HfVW (P4/nmm); DFT (PBEsol); basal-plane ρλ 5.926 10⁻¹⁶ Ω m²; (ρλ)_c 14.20 10⁻¹⁶ Ω m²; VRH Poisson's ratio 0.388; vL (polycrystal) 4.033 km s⁻¹; isotropic aggregate VS 1.724 km s⁻¹; Debye temperature ΘD from the average sound velocity 227.8 K
Nb4TeS (No. 74); HSE06+D3(BJ); atomic volume 18 A^3/atom
Ni7Al (No. 139), ε_biax = +1.5% in the (100) plane, all other strains zero; PET-OMat-S (machine-learned potential) (remark: without LO-TO splitting); highest phonon wavenumber at q = 0 (without LO–TO splitting) 315 cm-1
AgCuAl4 (No. 123); hybrid DFT (HSE06) (remark: without LO-TO splitting); highest phonon wavenumber at q = 0 (without LO–TO splitting) 303 cm-1